[HSE06] 4H-silicon carbide, Re-on-C substitution, at the 2a Wyckoff position with 4 Si nearest neighbours, average distance 1.89 Å (remark: spin-orbit coupling matters here, and is left out; less sure for a partly filled d or f shell; a charge may not be stable; the host's gap may be too narrow): (+3/+2) thermodynamic transition level above the valence band edge = 0.60 eV, (+3/+2) thermodynamic transition level below the conduction band edge = 2.54 eV, (+2/+1) thermodynamic transition level above the valence band edge = 0.76 eV, (+2/+1) thermodynamic transition level below the conduction band edge = 2.38 eV
[DD-r2SCAN] diamond cubic Si in Fd-3m, Pd on Si's site, in its lowest form at each charge (remark: the spin is unsure): (+1/0) thermodynamic transition level above the valence band edge = 0.35 eV, linear pressure coefficient of ε(+1/0) − E_VBM = -6 meV/GPa, pressure coefficient of EC − ε(+1/0) = -11 meV/GPa [measured: Si (Fd-3m): defect level above the valence band = 0.33 eV (for Pd, donor, substitutional)]
[r2SCAN with HSE06 band edges] ordered Ga0.125Al0.875N in Cm, no. 8, Bi-on-Ga substitution, ordered alloy (remark: spin-orbit coupling matters here, and is left out; a charge may not be stable; the host's gap may be too narrow): (-1/-2) thermodynamic transition level above the valence band edge = 5.15 eV, (-1/-2) thermodynamic transition level below the conduction band edge = 0.08 eV
[r2SCAN] beta-Si3N4 in P63/m, P on N's site, on the N site with 3 Si neighbours at a mean 1.74 Å, net spin 1 μB at charge -1 and 0 μB at charge -2, in a metastable form at charge -1 (remark: one charge is never the lowest (negative U); this method missed its lab check): (-1/-2) thermodynamic transition level above the valence band edge = 3.12 eV, (-1/-2) thermodynamic transition level below the conduction band edge = 1.87 eV
[r2SCAN+rVV10+SOC] N on Cl's site in free-standing monolayer ZrNCl (β) (remark: one charge is never the lowest in HSE06 (negative U); such values missed their lab check): acceptor ionization energy (0/-1) = 1.75 eV, (0/-1) thermodynamic transition level below the conduction band edge = 0.44 eV, ε(0/-1) − E_vac = -5.20 eV, (-1/-2) thermodynamic transition level above the valence band edge = 1.34 eV, (-1/-2) thermodynamic transition level below the conduction band edge = 0.86 eV, ε(-1/-2) − E_vac = -5.61 eV
[dielectric-dependent range-separated hybrid r2SCAN] substitutional vanadium at the Zr site in free-standing monolayer 1T-ZrS2 (remark: such values missed their lab check): acceptor ionization energy (0/-1) = 1.21 eV, (0/-1) thermodynamic transition level below the conduction band edge = 1.65 eV, ε(0/-1) − E_vac = -6.29 eV, (-1/-2) thermodynamic transition level above the valence band edge = 2.45 eV, (-1/-2) thermodynamic transition level below the conduction band edge = 0.41 eV, ε(-1/-2) − E_vac = -5.05 eV
[DD-RSH-CAM] zincblende cadmium(II) sulfide in F-43m, no. 216, C-on-S substitution (remark: a charge may not be stable): (-1/-2) thermodynamic transition level above the valence band edge = 2.50 eV, (-1/-2) thermodynamic transition level below the conduction band edge = 0.18 eV
[r2SCAN+rVV10 with HSE06 band edges] 2H-molybdenum diselenide, Ru interstitial defect (remark: a lower state may be missing; less sure for a partly filled d or f shell; a charge may not be stable): (+2/+1) thermodynamic transition level above the valence band edge = 0.43 eV, (+2/+1) thermodynamic transition level below the conduction band edge = 0.96 eV, (+1/0) thermodynamic transition level above the valence band edge = 0.49 eV, donor ionization energy (+1/0) = 0.90 eV, (-1/-2) thermodynamic transition level above the valence band edge = 1.13 eV, (-1/-2) thermodynamic transition level below the conduction band edge = 0.26 eV